| Compound | Symmetry | Case | Functional | Remark | Result |
|---|---|---|---|---|---|
| cubic Ge3N4 | I-43d | neutral V_N center, calculated in a cell of 28 atoms | rev-vdW-DF2 | doubtful | net spin magnetisation per cell 0.118 μ_B; maximum site-projected spin moment 0.009 μ_B |
| CdHgI4 | P-4m2 | S substituting for I (next to 2 Cd), 1 in 16 | PBE+D4 | doubtful: the moment doesn't fit the electron count, so bands are partly filled on this k-mesh | net spin magnetisation per cell 0.730 μ_B; maximum site-projected spin moment 0.312 μ_B |
| cubic Y2Mn2O7 | Fd-3m | neutral V_Y center, calculated in a cell of 44 atoms | DFT (PBE) | - | net spin magnetisation per cell 21 μ_B; maximum site-projected spin moment 2.374 μ_B |
| InGa3S4 | P3m1 | Si substituting for Ga (site 2 of 3), 1 in 12 | PBE+D3(BJ) | doubtful | net spin magnetisation per cell 0.203 μ_B; maximum site-projected spin moment 0.012 μ_B |
| SnGeBi4Se8 | - | Pb_Bi center (site 3 of 4) in a sheet, dopant: Pb, 12.5% | r2SCAN meta-GGA | - | net spin magnetisation per cell 0.998 μ_B; maximum site-projected spin moment 0.113 μ_B |
| triclinic Bi4S3Te3 | P-1 | neutral Bi_Te center (6-fold site), calculated in a cell of 30 atoms | HSE06 hybrid DFT | doubtful | net spin magnetisation per cell 0.001 μ_B; maximum site-projected spin moment 0.000 μ_B |
| InCu7O4 | P2/m | neutral Cu vacancy (site 4 of 4), 24-atom cell | mBJ | doubtful | net spin magnetisation per cell 0.102 μ_B; maximum site-projected spin moment 0.014 μ_B |
| GeBi2Te4 | - | Br substituting for Te (next to 6 Bi) in a sheet, under +3% of biaxial strain in its plane, 6.25% Br | HSE06 hybrid DFT | doubtful | net spin magnetisation per cell 0.499 μ_B; maximum site-projected spin moment 0.038 μ_B |
| B1 SrTe | - | neutral V_Sr center, calculated in a cell of 32 atoms | r2SCAN meta-GGA | doubtful: the moment doesn't fit the electron count, so bands are partly filled on this k-mesh | net spin magnetisation per cell 1.236 μ_B; maximum site-projected spin moment 0.092 μ_B |
| 3C-SiC | F-43m | neutral Li interstitial, 54-atom cell | r2SCANh | doubtful | net spin magnetisation per cell 0.250 μ_B; maximum site-projected spin moment 0.004 μ_B |
| trigonal CdMgO2 | P3m1 | neutral V_Cd center, calculated in a cell of 36 atoms | DFT (PBE) | - | net spin magnetisation per cell 2 μ_B; maximum site-projected spin moment 0.320 μ_B |
| trigonal SrMg2FeH8 | P-3m1 | neutral Li_i center, calculated in a cell of 36 atoms | SCAN | doubtful: the moment doesn't fit the electron count, so bands are partly filled on this k-mesh | net spin magnetisation per cell 0.702 μ_B; maximum site-projected spin moment 0.180 μ_B |
| monoclinic Hf2TiVO8 | Pm | neutral Vac_O center (site 6 of 8), calculated in a cell of 24 atoms | r2SCAN meta-GGA | - | net spin magnetisation per cell 2 μ_B; maximum site-projected spin moment 0.740 μ_B |
| cubic Cs2SiF6 | Fm-3m | neutral Cu_i center, calculated in a cell of 36 atoms | PBE+D3(BJ) | - | net spin magnetisation per cell 1 μ_B; maximum site-projected spin moment 0.323 μ_B |
| Ba3Zr2O7 | I4/mmm | As substituting for O (site 1 of 3), 1 in 14 | r2SCAN meta-GGA | doubtful | net spin magnetisation per cell 1 μ_B |
| Sn3Ge2SiN8 | Pm | neutral Sn vacancy (site 1 of 3), 28-atom cell | r2SCAN meta-GGA | - | net spin magnetisation per cell 4 μ_B; maximum site-projected spin moment 0.674 μ_B |